Calculated properties

With r2SCAN meta-GGA, we obtain for AgRuCoScSr in P3m1, #156 a calculated bandgap energy of 0.00 eV.